CsKTeSe2 [Cmc21] | r2SCAN meta-GGA | ρ 4.15 g/cm^3 | E_coh 2.77 eV/atom
zircon-type LuVO4 | r2SCAN meta-GGA | isotopically pure average lattice thermal conductivity at 300 K (r2SCAN, BTE) 6.87 W/(m·K) | r2SCAN BTE 4ph share of heat-carrying phonon scattering at T = 300 K 7 %
CaGa2Br5Cl [P212121] | r2SCAN meta-GGA | ρ 3.61 g/cm^3 | energy relative to the most stable decomposition products 14 meV per atom | E_coh 3.16 eV/atom
MgSb [P63/mmc] | r2SCAN meta-GGA | heat of formation -0.22 eV/atom
Li3BaZn2 [Cmcm] | r2SCAN meta-GGA | atomic volume 23.6 A^3/atom
BaSrSeS [R3m] | HSE06 hybrid DFT | total magnetic moment per atom 0.00 μB per atom
LaNiAsN [P4/nmm] | r2SCAN meta-GGA | atomic volume 15.9 A^3/atom
LaSCl [P4/nmm] | r2SCAN+D4 | static dielectric constant 13.7